Simulation summary

crystal & case & functional & remark & highest occupied level of the slab's upper half (relative to vacuum) [eV] & lowest unoccupied level of the slab's upper half (relative to vacuum) [eV] \\
\hline
HCl-modified GaN(0001) (1.9 HCl adsorbed per nm², top Ga initially 75% OH-capped and 25% H2O-capped) & 1.05 nm² surface cell & HSE06//r2SCAN+rVV10 & a rebuilt layer, which a real surface needn't reach; the polar slab has an unscreened field; the starting surface has a lower form & -7.77 & -3.45 \\
hydroxylated monoclinic HfO2(001), with 7.6 bridging OH per nm², after replacing 0.9 OH per nm² by Cl & 1.05 nm² surface cell & HSE06//r2SCAN+rVV10 & - & -7.79 & -2.20 \\
hydroxylated bixbyite Y2O3(111), with 3.1 bridging OH per nm² & 1.94 nm² surface cell & HSE06//r2SCAN+rVV10 & - & -5.78 & -1.14 \\
initially bare α-quartz SiO2(0001), closed by siloxane bridges, after replacing 7.0 O per nm² by 2 F each & 1.44 nm² cell & HSE06//r2SCAN+rVV10 & a rebuilt layer, which a real surface needn't reach & -10.56 & -1.89 \\
Cl/AlN(10-10) with 13.0 Cl atoms nm⁻² adsorbed on the originally clean surface & 0.93 nm² surface cell & HSE06//r2SCAN+rVV10 & a rebuilt layer, which a real surface needn't reach & -8.13 & -4.22 \\
Si(111):Cl (one Cl atop each top-layer Si atom) at an added Cl coverage of 1.7 per nm² & 1.15 nm² surface cell & HSE06//r2SCAN+rVV10 & a rebuilt layer, which a real surface needn't reach; r2SCAN+rVV10 missed its lab check on level shifts & -6.39 & -4.59 \\
rearranged fluorinated rutile TiO2(110) with F at terminal and bridging sites, after HF adsorption to a coverage of 0.9 nm⁻² & 1.15 nm² surface cell & HSE06//r2SCAN+rVV10 & sensitive to the slab's thickness & -9.93 & -5.80 \\
H/InP(110) with 10.9 H atoms nm⁻² adsorbed on the originally clean surface & 1.47 nm² surface cell & r2SCAN+rVV10 & a rebuilt layer, which a real surface needn't reach; this method missed its lab check on level shifts & -5.83 & -3.50 \\